First-principles data

Formula, System, Method, Remark, Quadrupole coupling C_Q of ¹⁷O [MHz]
low-density a-InGaZnO4 model with ρ = 4.75 g·cm⁻³, "O atom (bonded to 1 In and 2 Zn at 1.91 to 2.09 Å), defect-free, quenched sample 2", HSE06 on r²SCAN geometries, such values missed their lab check; a learned potential made the glass, 5.33